DFT results

r²SCAN predicts that NbV$_{5}$Mo$_{6}$ (Immm, No. 71) has a width of the hyperbolic region of 0.00 eV and an average interband contribution to Im(ε) in the 800–2500 nm range of 37. r²SCAN gives CaLa2YCo (P4/mmm) a d$_{NN}$(La–Co) of 2.69 angstrom, a d$_{NN}$(Y–Co) of 2.85 angstrom and a d$_{NN}$(Ca–Y) of 3.81 angstrom. r²SCAN+rVV10 shifted to the HSE06 gap predicts that C2H3N5O2 (P21/c) has a refractive index n$_{a}$ at 589 nm of 1.61, an index of refraction along b at a wavelength of 589 nm of 1.79 and a n(589 nm, E ⊥ ab) of 1.89. r²SCAN predicts that Zn$_{5}$Al$_{4}$ (I4/mmm, No. 139) has a shear modulus μ of 30.0 GPa, a Young's modulus of elasticity of 81.0 GPa, a lateral contraction ratio ν of 0.35, a theoretical density of 5.29 g/cc, a modulus of hydrostatic compression of 90.7 GPa and an A^U of 1.9.